First-principles data

compound, space group, system, functional, result
orthorhombic PtCu3 intermetallic, Fmmm, -, rev-vdW-DF2, "near-Fermi-level density of states (DOS, window half-width ≈ 0.4 eV) 0.393 states/eV per atom"
orthorhombic Ta4Mo5 intermetallic, Fmmm, -, GGA-PBEsol, "near-Fermi-level density of states (DOS, window half-width ≈ 0.4 eV) 0.607 states/eV per atom"
orthorhombic Y2AgNi3Ge4 (yttrium silver nickel germanide), C222, -, HSE, "near-Fermi-level density of states (DOS, window half-width ≈ 0.4 eV) 0.331 states/eV per atom"
trigonal Zr6PtSb2 (zirconium platinum antimonide), P31m, -, HSE12, "near-Fermi-level density of states (DOS, window half-width ≈ 0.4 eV) 0.431 states/eV per atom"
monoclinic CaZn3Ge2 (calcium zinc germanide), C2/m, -, GGA-PBEsol, "near-Fermi-level density of states (DOS, window half-width ≈ 0.4 eV) 0.247 states/eV per atom; VRH shear modulus G 17.76 GPa; E_VRH 48.73 GPa; Hill-averaged Poisson ratio 0.372; longitudinal wave velocity of the polycrystalline aggregate 3.876 km/s; transverse elastic wave velocity in the polycrystal 1.752 km/s"
LiNbO3-type ReLiO3, -, -, r2SCAN+SOC, "near-Fermi-level density of states (DOS, window half-width ≈ 0.4 eV) 0.418 states/eV per atom"
orthorhombic RhPtPdSn intermetallic, Pmmm, "neutral Sn antisite on the Rh site, 32-site supercell", r2SCAN+SOC, "near-Fermi-level density of states (DOS, window half-width ≈ 0.4 eV) 0.528 states/eV per atom"
hexagonal V2CrB6 (vanadium chromium boride), P6/mmm, "Ta substituting for vanadium, 1/12 substitution", GGA-PBEsol, "near-Fermi-level density of states (DOS, window half-width ≈ 0.4 eV) 0.446 states/eV per atom; DOS spin polarization near EF 9.93 %; total magnetization of the cell 5.23 Bohr magnetons; largest atomic spin magnetic moment 1.034 Bohr magnetons"
orthorhombic Ca2Zn3Ga4Si (calcium zinc gallium silicide), C222, "Li substituting for Ga (site 2 of 3), 1/12 substitution", GGA-PBEsol, "near-Fermi-level density of states (DOS, window half-width ≈ 0.4 eV) 0.293 states/eV per atom"
trigonal Y3PtPd2In3 intermetallic, P31m, -, MS-B86bl, "near-Fermi-level density of states (DOS, window half-width ≈ 0.4 eV) 0.634 states/eV per atom"
β-AlCo, -, -, optB88-vdW, "near-Fermi-level density of states (DOS, window half-width ≈ 0.4 eV) 0.494 states/eV per atom"
NbS, P3m1, "B substituting for S, 1 in 18", HSE, "near-Fermi-level density of states (DOS, window half-width ≈ 0.4 eV) 0.457 states/eV per atom"